Simulation summary

gaseous GaH(NEtMe) (name: (ethylmethylamido)hydridogallium) was studied in binary-encounter-Bethe (BEB) theory on G0W0 levels//ωB97X-D3(BJ) (remark: not checked against measurements), where its σ_ion (total, electron impact, 8 eV) equals 0.0423 Å², its σ_ion (total, electron impact, 10 eV) equals 0.597 Å², its σ_ion (total, electron impact, 12 eV) equals 1.27 Å², its σ_ion (total, electron impact, 15 eV) equals 2.84 Å², its σ_ion (total, electron impact, 20 eV) equals 6.20 Å² and its σ_ion (total, electron impact, 30 eV) equals 10.9 Å².

The Nb_{Hf}-In_{Hf} associate in monoclinic hafnium dioxide (space group P21/c) (μ_tot(q = -1) = 1 μB, μ_tot(q = -2) = 2 μB, q = -1 in a metastable atomic configuration) was studied in HSE06 hybrid DFT (remark: the pair isn't bound at some charges; such barriers missed their lab check, and real ones can be far lower), where its classical electron-capture energy barrier from the crossing of the configuration-coordinate curves, initial charge -1 equals 0.00 eV and its ΔEb for e⁻ capture (Marcus), initial charge state -1 equals 0.00 eV.

Within harmonic transition-state theory on r2SCAN+rVV10//rev-vdW-DF2, the Zr(CH3O)(CH3)* → Zr(CH3O)* + CH3* step on Al-terminated D0₂₃ ZrAl3(110) (remark: the same calculation in rev-vdW-DF2 missed its lab check on barriers; the saddle has no imaginary mode on a rigid slab) is found to have a log10 of the rate constant of the forward reaction in s⁻¹ at 200 °C of 3.5, a log10 of the rate constant of the forward reaction in s⁻¹ at 300 °C of 5.2, a log10 of the rate constant of the forward reaction in s⁻¹ at 400 °C of 6.4 and a log10 of the reverse rate constant in s⁻¹ at 300 °C, per site at unit coverages of 7.6.

the N2(a) → 2 N(a) step on a Ni2Al3(10-11) slab with Al termination was studied in rev-vdW-DF2, where its transition-state N–N bond length for the bond being broken equals 2.03 Å, its TS imaginary mode frequency with a frozen slab (absolute value) equals 409 1/cm, its net Bader charge of the adsorbate at the transition state equals -3.40 e and its ΔE_ZPE‡ for the forward reaction equals -0.05 eV.

Within transition-state theory on RPBE with PBEsol's prefactor, a single titanium adatom on rhodium (111) subjected to 3% in-plane biaxial compression (remark: not checked against measurements) is found to have a surface-diffusion hop rate per path, lowest-barrier direction, 25 °C of 2.1e+08 s⁻¹, a surface-diffusion hop rate per path, lowest-barrier direction, 100 °C of 1.4e+09 s⁻¹, a surface-diffusion hop rate per path, lowest-barrier direction, 250 °C of 1.3e+10 s⁻¹ and a surface-diffusion hop rate per path, lowest-barrier direction, 400 °C of 4.2e+10 s⁻¹.

An O atom (bonded to 1 Ga and 3 Zn; 3.07 Å from the defect) at an O vacancy holding two H (charge +2; as one H on metal and a hydroxyl; the missing O was bonded to 2 Ga and 2 Zn; nearest metals Ga at 1.7 Å, Ga at 2.3 Å, Zn at 2.4 Å, Zn at 2.5 Å and Ga at 3.5 Å) in amorphous Ga-Zn oxide (Ga:Zn = 2:1) was studied in r2SCAN meta-GGA (remark: such values missed their lab check; a learned potential made the glass), where its ¹⁷O C_Q equals -1.91 MHz and its electric field gradient asymmetry parameter equals 0.57.

Within r2SCAN meta-GGA, a Zn atom (bonded to 4 O; to 5 O without the defect; 3.42 Å from the defect) at interstitial H (charge -1; as a hydroxyl; nearest metals Zn at 2.3 Å, Zn at 2.5 Å, Zn at 2.8 Å, Zn at 3.0 Å and Zn at 3.4 Å) in amorphous gallium zinc oxide with an atomic Ga:Zn ratio of 1:5 (remark: such values missed their lab check; a learned potential made the glass; metals trap two of the electrons, and in HSE06 such forms are almost never as stable as charge +1; includes a lasting rearrangement of the glass) is found to have a C_Q(⁶⁷Zn) of -20.0 MHz and an electric field gradient asymmetry parameter of 0.72.

Si-substituted Al site at the metastable Al-terminal θ-CuAl2(001)–Ta-terminal WC-type TaN(0001) coincidence-lattice interface (areal solute density 1/1.08 nm⁻², commensurate 3:15 surface cells, θ = 15°, ε(TaN) = 0.1%, -3.7%) was studied in DFT (PBEsol) (remark: the same calculation in r2SCAN missed its lab check; an idealized interface, with no sites tried inside the TaN; the clean interface may be only metastable; the fracture surfaces are metastable; the conductor would break within itself first), where its change in Griffith work of interfacial separation per solute atom (Rice-Wang, negative if embrittling), solute on the TaN fracture surface equals -0.54 eV.

Within HSE06 ΔSCF on r2SCAN+rVV10 geometries, a Cl atom (bonded to Al) of intact adsorbed AlCl3 on bare anatase-phase TiO2 (101) substrate (θ = 0.86 nm⁻²) (remark: its lab check passed, but had no case like this) is found to have a binding energy Eb of the chlorine 2p3/2 level with respect to the vacuum level of the surface without adsorbates (calibrated to one measured line) of 204.27 eV.

4H-SiC (P63mc) doped with 3.8×10²⁰ cm⁻³ Bi (0.781% of the Si sublattice) (periodic array of neutral dopants, site beside 4 C (quasi-cubic), at the undoped r2SCAN lattice, site symmetry 3m) was studied in r2SCAN meta-GGA (remark: not checked against measurements; another form is close in energy, and other methods may prefer it), where its average first-shell distance around bismuth equals 2.194 Å, its shortest Bi nearest-neighbor distance equals 2.190 Å, its largest first-shell Bi–neighbor separation equals 2.207 Å, its Bi off-centering distance equals 0.02 Å, its total spin moment per impurity equals 0.75 Bohr magnetons and its mean NN distance dNN of the replaced atom (undoped host) equals 1.885 Å.

A C atom (bonded to H, 2 C and Ru; one of 4 alike) of intact adsorbed Ru(EtCp)2 on bare NiSi(010), in the setting Pnma, whose b is the shortest axis (coverage 0.44 per nm²) was studied in PBEsol ΔSCF on r2SCAN+rVV10 geometries (remark: not checked against measurements; the thin slab distorts; the surface is metastable, as it has a lower form; partly dissociated, with a bond stretched by over 18%), where its core-level C 1s binding-energy shift (relative to C bonded to H, 2 C and Ru in gaseous Ru(EtCp)2, a mean over 4 such atoms, after adding the adsorbate-free surface's work function) equals -0.44 eV.

Within transition-state theory on RPBE with PBEsol's prefactor, Au/Hf(0001) (single adatom, B step, triangular microfacet) (remark: the same calculation in r2SCAN+rVV10 missed its lab check on barriers) is found to have a k_edge per path for hopping along the step foot (T = 25 °C) of 3.4e+06 s⁻¹, a k_edge per path for hopping along the step foot (T = 100 °C) of 4.2e+07 s⁻¹, a k_edge per path for hopping along the step foot (T = 250 °C) of 7.2e+08 s⁻¹ and a k_edge per path for hopping along the step foot (T = 400 °C) of 3.5e+09 s⁻¹.

A random O atom in amorphous gallium zinc oxide with an atomic Ga:Zn ratio of 1:2 (free of defects) was studied in r2SCAN with a full core hole (remark: such values missed their lab check; a learned potential made the glass), where its ⟨E_onset⟩ of the O K edge (mean of 56 sites, σ_abs = 0.25 Mb, broadening 1 eV, aligned to exp. ZnO peak) equals 532.43 eV, its onset energy E_onset of the O K absorption edge at 0.25 Mb (smallest of 56 site values, 1 eV broadening, calibrated against the measured ZnO peak) equals 531.50 eV, its photon energy at which the O K-edge absorption cross-section rises to 0.25 Mb (highest of 56 sites, 1 eV broadening, calibrated on the experimental ZnO peak) equals 533.28 eV, its variability (1 SD) of the O K-edge absorption threshold across 56 sites equals 0.34 eV, its mean E_onset at the O K edge (12 sites bonded to 2 Ga + 1 Zn, threshold 0.25 Mb, broadening 1 eV, calibrated to expt. ZnO peak) equals 532.59 eV and its mean E_onset at the O K edge (5 sites bonded to 2 Ga + 2 Zn, threshold 0.25 Mb, broadening 1 eV, calibrated to expt. ZnO peak) equals 532.64 eV.

Within r2SCAN+rVV10, a 5-layer stack of H-MoTe2 in AbA CaC AbA BcB CaC stacking (sites lettered from the bottom, anions in capitals) is found to have a fixed lattice constant (a = a_monolayer) of 3.536 Å.

The band of the umbrella of CH3 bonded to Si (3 modes per cell) at the reacting site before the step O-SiMe3* + ZrCp(NMe2)3 → O-Zr(C5H5)(NMe2)2* + SiMe3(NMe2) (earlier: SiMe3(NMe2) binds at O-H and loses NMe2 as HNMe2) on hydroxylated α-cristobalite SiO2(101) (single silanols, 4.9 OH/nm²) (cell area 1.6 nm²) was studied in DFT (PBEsol) (remark: not checked against measurements; rough, from few k-points), where its infrared intensity per cell, sum of the two in-plane polarizations equals 97 km/mol.

Within rev-vdW-DF2, an ordered monolayer of the carboxylic acid C12H24O2 (R-COOH → RCOO* + ½ H2, R = undecyl) on bare RuAl(110) (3.19 molecules per nm², 2 per cell) (remark: this kind of calculation missed its lab check; r2SCAN+rVV10's magnetism here may be an artefact; such tilts were far too large) is found to have an average tail tilt angle from the surface normal of 56.5 degrees.

Within r2SCAN meta-GGA, an In atom (bonded to 6 O; 3.85 Å from the defect) at an O vacancy holding one H (charge -1; as H on metal; the missing O was bonded to 1 In and 2 Zn; nearest metals Zn at 1.8 Å, Zn at 2.0 Å, In at 2.1 Å, In at 3.3 Å and Ga at 3.4 Å) in amorphous oxide with a metal composition of In:Ga:Zn = 3:1:2 (remark: not checked against measurements; a learned potential made the glass; it may ionize in a larger cell; metals trap two of the electrons, and in HSE06 such forms are almost never as stable as charge +1; without the cell's charged background, about 0.2 eV higher per unit of positive charge; with the core hole its sign may differ) is found to have an initial-state contribution to the In 1s binding energy shift from the average over In atoms in the defect-free film of -0.22 eV and an In 1s BE shift (initial state only, same atom, defective minus pristine) of 0.02 eV.

dissociation of adsorbed cyclo[C(CH3)(SiCl2)CHCHCHCH] into adsorbed MeCp and adsorbed SiCl2 on Si-terminated HfSi(210), with axes b < c < a was studied in rev-vdW-DF2, where its C-Si separation at the saddle point for the dissociating bond equals 3.14 Å, its TS imaginary mode frequency with a frozen slab (absolute value) equals 21 1/cm, its net Bader charge of the adsorbate at the transition state equals -1.15 e and its ΔE_ZPE‡ for the forward reaction equals -0.03 eV.

The Zr_{Al}-Ti_{Al} associate in wurtzite aluminium nitride (charge -1, spin 1/2, about Cs symmetry, nucleus: N with 3 Al at 1.87 to 1.89 Å, 1 Ti at 2.09 Å and 1 Zr at 2.59 Å, 2.59 Å from the atom with the most spin) was studied in HSE06 hybrid DFT (remark: the ground state is unsure), where its ¹⁴N isotropic hyperfine coupling constant equals -1.47 MHz, its nitrogen-14 anisotropic hyperfine parameter (A∥ − a)/2 equals 1.95 MHz, its atomic spin population (Voronoi partitioning) equals 0.044 electrons and its Np↑ − Np↓ in the atom's PAW sphere equals 0.007 electrons.

The point defect Ar_{i} in ordered Mg0.5Zn0.5O (space group Pmc21) (chemically ordered alloy) was studied in r2SCAN with HSE06 band edges (remark: the carriers may be the host's own; a lower state may be missing; a further charge may be stable), where its lower end of the stable charge-state range equals 0.00 e.

Within HSE06 hybrid DFT, the Se_{Si}-Al_{Si} associate in elemental silicon-I (charge 0, spin 1/2, about C3v symmetry, nucleus: Si with 4 Si at 2.36 Å, 3.7 Å from the atom with the most spin, mean of 6 alike) (remark: probably depends on the cell's size) is found to have an atomic spin population (Voronoi partitioning) of 0.014 electrons, a PAW-sphere s spin population of the atom of 0.002 electrons, a Np↑ − Np↓ in the atom's PAW sphere of 0.001 electrons and a d-orbital spin population in the atom's PAW sphere of 0.001 electrons.

An O atom (bonded to 1 In, 1 Ga and 1 Zn; 2.84 Å from the defect) at an O vacancy with one H 2.7 Å away (charge -1; as H on metal; the missing O was bonded to 1 In, 1 Ga and 1 Zn; the metals nearest to the vacant site are Ga at 1.6 Å, Zn at 1.7 Å, In at 2.3 Å, Zn at 3.2 Å and Zn at 3.7 Å) in amorphous In-Ga-Zn oxide (In:Ga:Zn = 5:1:6) was studied in r2SCAN meta-GGA (remark: not checked against measurements; a learned potential made the glass; it may ionize in a larger cell; metals trap two of the electrons, and in HSE06 such forms are almost never as stable as charge +1; without the cell's charged background, about 0.2 eV higher per unit of positive charge; with the core hole its sign may differ), where its initial-state contribution to the O 1s binding energy shift from the average over O atoms in the defect-free film equals -0.26 eV and its O 1s BE shift (initial state only, same atom, defective minus pristine) equals -0.47 eV.

Within HSE06 on r2SCAN geometries, an In atom (bonded to 6 O at 2.10 to 2.28 Å) (the higher in coupling of 2 such) in In2O3 (amorphous) (defect-free, melt-quenched sample 7) (remark: such values missed their lab check, which had only other elements; a learned potential made the glass) is found to have a ¹¹⁵In quadrupolar coupling constant C_Q of -141 MHz.

Within harmonic transition-state theory on rev-vdW-DF2, the reaction AlH(EtCp)* → AlH* + (EtCp)* on Al-terminated NiAl(100) (remark: this method missed its lab check on barriers; the barrier may be far too high, as the path may not begin at the reactant's lowest pose; no saddle, as the path falls straight to the products) is found to have a log10 of the reverse rate constant in s⁻¹ at 300 °C, per site at unit coverages of 0.8.